Simulation summary

## Ta$_{3}$W (P4/mmm, #123)
GGA-PBEsol results
remark: doubtful
ΔH$_{mix}$ from the Im-3m end members W and Ta: -42.60 meV/atom

## Ta$_{5}$W$_{3}$ (Im-3m, #229)
r²SCAN results
remark: doubtful
ΔH$_{mix}$ from the Im-3m end members W and Ta: -67.40 meV/atom